DFT results

Q: What does rev-vdW-DF2 give for molybdenum disulfide (MoS2) in P6_3/mmc, hexagonal (2H, uniaxial tensile stress along [0001]) (remark: not checked against measurements)?
A: The nominal tensile strain at the stress maximum is 10 %.

Task: estimate the GGA-PBEsol result for CuAl2 in I4/mcm (C16 structure, in tension along [110], other stresses relaxed) (remark: not checked against measurements; the functionals may not fail in the same way; in r2SCAN an instability sets in before the peak).
Answer: nominal tensile strain at the stress maximum 15 %

Task: estimate the RPBE result for ceria (CeO2) in Fm-3m, cubic (CaF2-type, under uniaxial tensile stress along [100]) (remark: not checked against measurements; in r2SCAN an instability sets in before the peak).
Answer: nominal tensile strain at the stress maximum 45 %

Task: estimate the r²SCAN result for platinum cobalt oxide (PtCoO2) in R-3m, rhombohedral (delafossite structure, uniaxial tension along [10-10], all other stress components relaxed) (remark: not checked against measurements).
Answer: nominal tensile strain at the stress maximum 20 %

Task: estimate the r²SCAN result for equiatomic iron-cobalt (CoFe) in Pm-3m, cubic ([110] tensile deformation with full transverse and shear relaxation) (remark: not checked against measurements; in PBEsol an instability sets in before the peak).
Answer: nominal tensile strain at the stress maximum 22.5 %

Task: estimate the rev-vdW-DF2 result for tungsten diselenide (WSe2) in P6_3/mmc, hexagonal (2H, uniaxial tensile stress along [0001]) (remark: not checked against measurements).
Answer: nominal tensile strain at the stress maximum 11.9 %

Task: estimate the r²SCAN result for MoSi2 in P6222 (C40 structure, in tension along [0001], other stresses relaxed) (remark: not checked against measurements; treated as a metal, though r2SCAN gives it a small gap; in r2SCAN an instability sets in before the peak).
Answer: nominal tensile strain at the stress maximum 27.5 %

Task: estimate the RPBE result for Mo3Al in Pm-3n, cubic (Cr3Si prototype, [110] tensile loading, all other stresses zero) (remark: not checked against measurements).
Answer: nominal tensile strain at the stress maximum 22.5 %